Calculated properties

- exit-channel complex of the gas-phase Co(CH₂CHCH₂)(CO)₃ + SiH₂I₂ → CoI(CO)₃ + SiH₂ICH₂CHCH₂ ligand exchange, singlet state: ωB97X-D3(BJ) Si-C distance (bond that the reaction forms) 1.87 Å, Si-C Mayer bond order (bond that the reaction forms) 1.05
- reactant complex of the gas-phase reaction Hf(CH3O)3Cp + SiH(OSiH3)3 → HfH(CH3O)3 + Si(OSiH3)3(cyclo[CHCHCHCHCH]), singlet; second reactant: a molecular model of a hydride; surface modeled: silica: ωB97X-D3(BJ) Si-C distance (bond that the reaction forms) 3.80 Å, Si-C Mayer bond order (bond that the reaction forms) 0.00